[LDA] AgH4InO4 (P2/m, monoclinic) (remark: doubtful: the gap is so narrow that the bands may be inverted): hole conductivity effective mass (directional harmonic mean) = 2.550 m0